DFT results

LaAuSi [Pmmm], on the lattice of LaZnSi / r2SCAN / DOS near E$_{F}$ (about ±0.2 eV): 0.483 states/eV per atom / orientationally averaged unscreened plasma frequency: 3.746 eV / direction-averaged resistivity scaling figure of merit (ρ$_{0λ}$): 19.04 10⁻¹⁶ Ω m²
Nb$_{3}$N [R$\bar{3}$c, no. 167] / HSE06 / DOS near E$_{F}$ (about ±0.2 eV): 0.545 states/eV per atom
Ba$_{2}$Cu [I4/mmm, no. 139], in the Ba$_{2}$Ag lattice / PBEsol / DOS near E$_{F}$ (about ±0.2 eV): 0.950 states/eV per atom / average v$_{F}$: 3.729 10⁵ m/s
Hf$_{4}$CoAg [P4/mmm, no. 123] / r2SCAN+rVV10 / DOS near E$_{F}$ (about ±0.2 eV): 0.577 states/eV per atom / spin polarization near E$_{F}$: -2.30 % / largest on-site spin moment: 1.377 Bohr magnetons
B2 CoAl, sheared by +2.4% between the [110] and [001] axes / GW (G0W0@PBEsol) / DOS near E$_{F}$ (about ±0.2 eV): 0.416 states/eV per atom / average v$_{F}$: 2.536 10⁵ m/s
TaB [Cmcm, no. 63], sheared by +1.5% between the [100] and [010] axes / revTPSS / DOS near E$_{F}$ (about ±0.2 eV): 0.211 states/eV per atom / average v$_{F}$: 6.572 10⁵ m/s
NiIr$_{3}$ [Pm$\bar{3}$m, no. 221] / PBEsol (remark: doubtful) / DOS near E$_{F}$ (about ±0.2 eV): 1.438 states/eV per atom
CaPd2Sb [R-3m], on the lattice of SrPd2Sb / r2SCAN / DOS near E$_{F}$ (about ±0.2 eV): 0.409 states/eV per atom / average v$_{F}$: 6.507 10⁵ m/s / orientationally averaged unscreened plasma frequency: 4.894 eV / intraband plasma frequency ω$_{p}$ (E ∥ ab): 5.868 eV / free-carrier plasma energy in the c direction: 1.726 eV / direction-averaged resistivity scaling figure of merit (ρ$_{0λ}$): 16.50 10⁻¹⁶ Ω m²
Sb3Al2P3As2 [Imm2] / HSE06 / DOS near E$_{F}$ (about ±0.2 eV): 0.216 states/eV per atom
ScRhNiZn [F$\bar{4}$3m, no. 216] / HSE06 / DOS near E$_{F}$ (about ±0.2 eV): 0.421 states/eV per atom / average v$_{F}$: 3.849 10⁵ m/s / G$_{VRH}$: 40.01 GPa / Young's modulus (Voigt–Reuss–Hill average): 110.1 GPa / elastic constant C$_{11}$: 167.5 GPa / elastic constant C$_{12}$: 137.1 GPa
Sr$_{2}$BiSb$_{2}$ [Immm, no. 71] / AM05+U / DOS near E$_{F}$ (about ±0.2 eV): 0.412 states/eV per atom
Ta2NbWRu2 [Cmmm, no. 65], at 5 GPa / PBEsol / DOS near E$_{F}$ (about ±0.2 eV): 0.692 states/eV per atom
PdAgNiSn2 [P3m1] / HSE06 / DOS near E$_{F}$ (about ±0.2 eV): 0.249 states/eV per atom
Ni$_{4}$Au [R$\bar{3}$m, no. 166], at 6 GPa / PBEsol / DOS near E$_{F}$ (about ±0.2 eV): 1.492 states/eV per atom / spin polarization near E$_{F}$: -75.51 % / largest on-site spin moment: 0.677 Bohr magnetons
CdPtSn$_{2}$O$_{6}$ [Cmmm, no. 65], at 3 GPa / r2SCAN+rVV10 / DOS near E$_{F}$ (about ±0.2 eV): 0.060 states/eV per atom
MgY$_{3}$C [Pm$\bar{3}$m, no. 221], in the MgY$_{3}$O lattice / HSE06 / DOS near E$_{F}$ (about ±0.2 eV): 1.069 states/eV per atom
Ca$_{2}$Cu$_{3}$Sn [R$\bar{3}$m, no. 166], in the Ca$_{2}$Pt$_{3}$Sn lattice / optB88-vdW / DOS near E$_{F}$ (about ±0.2 eV): 0.446 states/eV per atom
PdNiCuSi [I$\bar{4}$m2, no. 119], in the PdNiCuGa lattice / PBEsol / DOS near E$_{F}$ (about ±0.2 eV): 0.516 states/eV per atom / average v$_{F}$: 5.422 10⁵ m/s / largest on-site spin moment: 0.000 Bohr magnetons / orientationally averaged unscreened plasma frequency: 6.620 eV / intraband plasma frequency ω$_{p}$ (E ∥ ab): 5.811 eV / free-carrier plasma energy in the c direction: 7.996 eV
TiMo$_{5}$ [Cmmm, no. 65] / optB88-vdW / DOS near E$_{F}$ (about ±0.2 eV): 0.603 states/eV per atom
Co$_{7}$Al [Fm$\bar{3}$m, no. 225] / r2SCAN / DOS near E$_{F}$ (about ±0.2 eV): 0.669 states/eV per atom / spin polarization near E$_{F}$: -63.53 % / largest on-site spin moment: 1.914 Bohr magnetons
La$_{2}$CoGe [R3m, no. 160], in the La$_{2}$CoSi lattice / r2SCAN+rVV10 / DOS near E$_{F}$ (about ±0.2 eV): 0.969 states/eV per atom / average v$_{F}$: 2.541 10⁵ m/s
Ba2O5I [C2] / LDA / DOS near E$_{F}$ (about ±0.2 eV): 0.497 states/eV per atom
WGe [P2$_{1}$3, no. 198], uniaxially strained by -4.5% along [111], zero transverse strain / r2SCAN / DOS near E$_{F}$ (about ±0.2 eV): 0.556 states/eV per atom / energy relative to the unstrained structure: 42.42 meV atom⁻¹ / uniaxial stress (tension positive): -20.60 GPa
NiSbSe [Pmn21], on the lattice of CuSbSe / r2SCAN / DOS near E$_{F}$ (about ±0.2 eV): 0.626 states/eV per atom / orientationally averaged unscreened plasma frequency: 3.900 eV / direction-averaged resistivity scaling figure of merit (ρ$_{0λ}$): 14.55 10⁻¹⁶ Ω m²